Within DD-PBE0, the F-for-O substitution in amorphous Ga-Zn oxide with 1 Ga to every 5 Zn (at an O site with original bond lengths of 1.80 and 1.82 Å (Ga–O) and 1.96 Å (Zn–O), EF at the CBM, relative to ½F2 and ½O2) (remark: a learned potential made the glass; not checked against measurements; one site in one model; the ion has left its site, so it's more like an interstitial near a neutral vacancy) is found to have an E_form, charge state -1 of 0.02 eV.